Calculations on the V(Mo)-O(S) associate in 2H-MoS2 (P6_3/mmc) with HSE06 yield a (0/−1) defect level above the top of the valence band of 0.19 eV, a (0/−1) defect level below the bottom of the conduction band of 1.24 eV, a (−1/−2) defect level above the top of the valence band of 0.77 eV and a (−1/−2) defect level below the bottom of the conduction band of 0.67 eV. Calculations on Y(Hf) in o-HfO2 (Pca2_1) with r2SCAN with HSE06 band edges yield a (0/−1) defect level above the top of the valence band of 0.81 eV and a (0/−1) defect level below the bottom of the conduction band of 5.28 eV. With r2SCAN+rVV10 with HSE06 band edges, we obtain for Cu(Mg) in orthorhombic rubidium magnesium arsenide (Rb2Mg5As4) (Cmcm) (on the 8g position, fractional coordinates 0.14, 0.37, 0.25) (remark: further charges may be stable) a (0/−1) defect level above the top of the valence band of 0.77 eV and a (0/−1) defect level below the bottom of the conduction band of 1.33 eV. With HSE06, we obtain for interstitial N in Ca5Si2N6 (C2/m) (remark: further charges may be stable) a (+3/+1) defect level above the top of the valence band of 0.00 eV, a (+3/+1) defect level below the bottom of the conduction band of 3.72 eV, a (+1/0) defect level above the top of the valence band of 0.74 eV, a (+1/0) defect level below the bottom of the conduction band of 2.98 eV, a (0/−1) defect level above the top of the valence band of 1.61 eV and a (0/−1) defect level below the bottom of the conduction band of 2.11 eV. Calculations on H(i) in beta-SrAl2O4 (P6_3) with DD-RSH-CAM yield a (+1/−1) defect level above the top of the valence band of 5.73 eV and a (+1/−1) defect level below the bottom of the conduction band of 2.46 eV. With HSE06, we obtain for N(O) in rhombohedral strontium zinc palladium oxide (Sr3ZnPdO6) (R-3c) (remark: further charges may be stable) a (+2/0) defect level above the top of the valence band of 0.95 eV, a (+2/0) defect level below the bottom of the conduction band of 2.88 eV, a (0/−1) defect level above the top of the valence band of 2.07 eV and a (0/−1) defect level below the bottom of the conduction band of 1.76 eV. Calculations on O(i) in orthorhombic-I ZrO2 with HSE06 yield a (0/−2) defect level above the top of the valence band of 2.38 eV and a (0/−2) defect level below the bottom of the conduction band of 2.99 eV. With r2SCAN+rVV10 with HSE06 band edges, we obtain for O(As) in rhombohedral CdIn4As4Se (R3m) (Wyck. 3a, frac. coords. 0 0 0.05) a (+1/0) defect level above the top of the valence band of 0.43 eV and a (+1/0) defect level below the bottom of the conduction band of 0.01 eV.